a-GaZnO (Ga:Zn = 1:5), Zn atom (bonded to 5 O; 3.45 Å from the defect) at an O vacancy holding two H (charge 0; as two H on metals; the missing O was bonded to 1 Ga and 3 Zn; nearest metals Ga at 1.6 Å, Zn at 2.1 Å, Zn at 2.2 Å, Zn at 3.0 Å and Zn at 3.5 Å)
functional: HSE06 on r2SCAN geometries
remark: such values missed their lab check; a learned potential made the glass; includes a lasting rearrangement of the glass
QCC C_Q for Zn-67: -10.2 MHz

N vacancy with added 2 F near the interface of pseudomorphic Al0.25Ga0.75N on GaN(0001), 1.6 Å into the GaN from interface 1, the Ga face, (0001), of GaN against Al0.25Ga0.75N
functional: HSE06
remark: one site in one model
total spin moment in charge state +1: 0.00 μ_B

aqueous oxidation of the Ge-Ge bond of Ge(OGeH3)2(GeH3)-GeH3 (a cluster model of germanium under its native oxide) by H2O2, 3 further explicit waters, etchant at 1 mol/L, multistep oxidation
functional: ωB97M-V/C-PCM//B3LYP-D4
remark: this method missed its lab check; ωB97M-V's barriers for Ge and SiGe are far above those from measured etch rates
activation free energy at 25 °C (largest rise from the reactants or any earlier minimum): 127.9 kJ mol⁻¹
log10 of the Eyring rate constant per bond (s⁻¹) at 25 °C and 1 M etchant: -9.6

diamond(111), with one H on each top C atom, after adsorbing 18.3 O per nm², reaction H2O(g) → O(surface) + H2(g), 0.88 nm² cell
functional: RPBE//r2SCAN+rVV10
remark: r2SCAN+rVV10 missed its lab check on metals
mean energy of reaction for building up this coverage from zero: 1.44 eV

3-layer stack of α-In2Se3-type In2S3 (fourfold side down) in AbBcA BcCaB CaAbC stacking, sites lettered from the bottom, anions in capitals
functional: r2SCAN+rVV10
remark: not checked against measurements; rough, as the gap is nearly or fully closed
proportion of the conduction-band-edge state localised in layer 2 from the bottom: 0.00 %
proportion of the conduction-band-edge state localised in layer 3 from the bottom: 100 %

amorphous MgSiO3, reaction Si-O + HCl → Si-Cl + H-O of one molecule with one Si-O bond, at one 1.62 Å bond picked for a low product, with the attacked Si bonded to 4 O, and the leaving O to 1 Si and 2 Mg at angles of 93° and 145° to the bond
functional: r2SCAN+rVV10
remark: this method missed its lab check on reaction energies; a learned potential made the glass; other bonds change too; the search is unsure in glasses with a metal; the molecule splits at another bond first
reaction energy ΔE referenced to the isolated molecule and the bare glass, negative if favorable: 0.15 eV

monoclinic ZrO2, sulfur incorporated on the oxygen sublattice, charge +1, spin 1/2, on the O site with 3 Zr at a mean 2.09 Å, about C1 symmetry, nucleus: O with 4 Zr at 2.18 to 2.28 Å, 2.86 Å from the atom with the most spin
functional: HSE06
remark: this charge is never the stable one
PAW-sphere p spin population of the atom: 0.036 electrons

amorphous In-Ga-Zn-O (In:Ga:Zn = 2:1:3), O atom (of a hydroxyl; neighbours Zn at 1.99 Å (which has 4 O), Zn at 2.13 Å (4 O), Zn at 2.16 Å (5 O); H at 0.987 Å; 0.99 Å from the defect) at interstitial H (charge +1; as a hydroxyl; nearest metals Zn at 2.3 Å, Zn at 2.5 Å, Zn at 2.5 Å, Zn at 2.6 Å and Ga at 2.8 Å), 1 eV broadening, energy scale calibrated to ZnO's measured peak
functional: r2SCAN with half a core hole
remark: such values missed their lab check; a learned potential made the glass
O K-edge absorption threshold (taken at a cross-section of 0.25 Mb): 533.74 eV
E_centroid (O K-edge XAS, 528–548 eV): 539.86 eV
O K-edge NEXAFS peak position (1st of 2): 536.3 eV
E_peak (O K-edge XAS, 2nd of 2 peaks): 539.9 eV

hexagonal VSi2 (P6_222, #180), migration of the oxygen interstitial
functional: r2SCAN
remark: not checked against measurements; a lower path may have been missed
migration barrier for 3D diffusion without ZPE correction: 0.75 eV
migration energy for three-dimensional diffusion including zero-point energy: 0.72 eV

amorphous In-Ga-Zn-O (In:Ga:Zn = 5:1:6), O atom (neighbours Ga at 1.89 Å (which has 4 O), In at 2.16 Å (4 O), In at 2.30 Å (5 O), In at 2.39 Å (5 O); 2.77 Å from the defect) at interstitial H (charge -1; as H on metal; nearest metals Zn at 1.6 Å, In at 2.0 Å, In at 3.3 Å, In at 3.3 Å and Zn at 3.4 Å)
functional: HSE06 ΔSCF on r2SCAN geometries
remark: not checked against measurements; a learned potential made the glass; usually not the lowest form at this charge; without the cell's charged background, about 0.2 eV higher per unit of positive charge
O 1s XPS binding energy shift vs. the mean over O atoms in the defect-free film: 0.19 eV

tetragonal ZrSiO4 (I4_1/amd, #141), lanthanum incorporated on the zirconium sublattice adjacent to nitrogen incorporated on the oxygen sublattice, charge 0, spin 1, about Cs symmetry, nucleus: La with 7 O at 2.30 to 2.47 Å and 1 N at 2.67 Å, part of the defect, 2.67 Å from the atom with the most spin
functional: HSE06
remark: the ground state is unsure
spin-up minus spin-down electron count in the atom's Voronoi cell: 0.024 electrons
integrated s spin density inside the atomic PAW sphere: 0.002 electrons
PAW-sphere p spin population of the atom: 0.014 electrons
integrated d spin density inside the atomic PAW sphere: 0.003 electrons
f-orbital spin population in the atom's PAW sphere: 0.002 electrons

c-Si (Fd-3m) at a substitutional Be doping level of 3.9×10²⁰ cm⁻³ (atomic fraction 0.781%), periodic array of neutral dopants, at the undoped r2SCAN lattice
functional: r2SCAN
mean Δa/a_0 (free cell): -0.089 %
Δa/a per unit doping concentration: -2.30 Å³

vanadium at the coincidence-lattice interface of copper (111) with the nitrogen-terminated (0001) face of WC-type TaN, one solute atom per 0.66 nm², matched at 4:3 surface cells, rotated by 30°, TaN strained by -0.6% and -0.6%
functional: r2SCAN
remark: not checked against measurements; an idealized interface, with no sites tried inside the TaN; the two sides sheared, so it depends on the coverage; the fracture surfaces are metastable
free-surface segregation energy of a substitutional solute in bulk copper, segregated to the TaN fracture surface (negative if bound): -3.69 eV

the reaction chd* → cyclo[CH2CHCHCHCHCH]* + H* on Ru(0001) precovered with 3.1 Me-amd per nm², 1.59 nm² cell, Me-amd: N,N'-dimethylacetamidinate, chd: 1,3-cyclohexadiene
functional: harmonic transition-state theory on optB88-vdW//rev-vdW-DF2
remark: the same calculation in rev-vdW-DF2 missed its lab check on clean surfaces' barriers; any barrier to entering the layer is left out; may be too fast, as any rise to the separated fragments isn't counted
log10 of the unblocked reaction probability per gas-surface encounter at 300 °C (no blocking by the layer): -8.9

S-doped BP (F-43m, 3.12% of P sites substituted, 1.3×10²¹ cm⁻³), periodic array of neutral dopants, at the undoped r2SCAN lattice, no spin-orbit coupling
functional: LAK on r2SCAN geometries
remark: not checked against measurements
ε_F − ε_c for rigid undoped-host bands at matched electron concentration: 0.296 eV
DOS at the Fermi level in the rigid-band approximation (undoped host, same electron density): 6.9e+21 per eV per cm³

Ti diffusion along the coincidence interface of Cu(111) with Ti-terminated TiN(111), matched at 4:3 surface cells, rotated by 30°, TiN strained by -2.4% and -2.4%
functional: RPBE
remark: the same calculation in r2SCAN missed its lab check; an idealized interface; may depend on the cell's width
activation energy Q for diffusion parallel to [-101], incl. any defect formation: 1.42 eV
activation energy Q for diffusion parallel to [1-21], incl. any defect formation: 1.42 eV
change in diffusion activation energy from bulk to boundary (direction of lowest activation energy): -0.20 eV
lowest grain-boundary diffusion activation energy relative to bulk, including the segregation energy: -0.41 eV

an O vacancy near the interface of SiO2 on the polar faces of 4H-SiC, 5.2 Å into the amorphous SiO2 from interface 1, the Si face, (0001), of 4H-SiC against SiO2, total charge 0, reaction: Si-Si + NH3 → Si-NH2 + H-Si
functional: r2SCAN+rVV10
remark: one path at one site in one model; an end point may not be fully relaxed; more than one step, with one saddle converged; the path dips below its start; the reactants have a lower arrangement; not checked against measurements
E_a,fwd: 0.72 eV

hexagonal NbSi2 (P6_222, #180), beryllium at an interstitial site
functional: r2SCAN
Be Bader charge: 1.31 e
Be site moment, m(Be): 0 μ_B
defect relaxation volume: 9.1 Å³
closest Be-Si contact: 2.05 Å
closest Be-Nb contact: 2.62 Å

Nb adatom at a close-packed Ir(100) step
functional: r2SCAN+rVV10
remark: this method missed its lab check on barriers
upper-terrace diffusion barrier (hopping): 1.262 eV
diffusion barrier for hopping along the lower step edge: 0.971 eV
E_a for step descent by hopping (initial state at the upper step edge): 1.992 eV
E_ES (hopping), descent saddle relative to terrace saddle: 1.003 eV
energy barrier for an adatom at the upper step edge to descend by exchange with a step-edge atom: 1.266 eV
ES barrier for descent by exchange, E_saddle(step) − E_saddle(terrace): 0.277 eV

reaction Si3H8* + F* → SiH3SiH2SiH2* + HF* on Si-terminated PtSi(011) (axes b < a < c) precovered with 5.1 F per nm², 1.58 nm² cell
functional: optB88-vdW//rev-vdW-DF2
remark: the same calculation in rev-vdW-DF2 missed its lab check on clean surfaces' barriers; the clean surface's value is doubtful
difference in gas-referenced transition-state energy between the covered and clean surfaces (covered − clean): 0.99 eV

inward diffusion of H at the stepped Rh(211) surface, the most weakly bound atom of an adsorbed layer of 9.9 H atoms/nm² (7 per cell), with the others left on the surface, from its most stable site up to 2.15 Å deep to that 2.15 to 4.3 Å deep, no tunneling
functional: BEEF-vdW + harmonic transition-state theory on rescaled rev-vdW-DF2 geometries and vibrations
remark: not checked against measurements
log₁₀ k (T = 200 °C, k in s⁻¹): 7.5
log₁₀ k (T = 300 °C, k in s⁻¹): 8.4
log₁₀ k (T = 400 °C, k in s⁻¹): 9.1

SiO2 film on the Si(001) substrate, Si atom (bonded to 3 O at 1.63 to 1.65 Å and 1 B at 2.02 Å; bonded to the added B; 0.3 Å into the Si from the interface) at a Si dangling bond (backed by three Si, a model of the Pb1 centre) with B in place of the Si (charge -1; spin moment 1 μB; 1.0 Å into the Si from the interface) in a stack
functional: HSE06
remark: one small model of the interface
q_Si (IAO, ground state): 1.51 e

CH3CCH3* → CH3CCH2* + H* on the Al-terminated Ni2Al3(10-11) surface
functional: harmonic transition-state theory on rev-vdW-DF2
remark: this method missed its lab check on barriers
log₁₀ of the forward rate constant k_f (s⁻¹) at 200 °C: 3.1
log₁₀ of the forward rate constant k_f (s⁻¹) at 300 °C: 4.9
log₁₀ of the forward rate constant k_f (s⁻¹) at 400 °C: 6.1
base-10 logarithm of the per-site reverse rate constant in s⁻¹ at 300 °C and unit coverages: 4.3

wurtzite Al0.75Sc0.25N with P on 2.08% of the anion sites, stress-free, one quasi-random Al36Sc12PN47 cell, uniform polarization reversal through the layered hexagonal structure
functional: r2SCAN
remark: the same calculation in r2SCAN+rVV10 missed its lab check; real films switch at far lower fields
intrinsic coercive field for forward switching, from the steepest slope of the energy path: 20.2 MV/cm
intrinsic coercive field from the maximum slope of the switching path, backward: 19.6 MV/cm